PBEsol run on LuCuIn3 [I4mm] (remark: without LO-TO splitting) finished: highest Γ-point phonon frequency = 250 cm^-1
r²SCAN run on KLaTi2O6 [C2/m], under uniaxial strain of -1% in the [010] direction (remark: without LO-TO splitting) finished: highest Γ-point phonon frequency = 832 cm^-1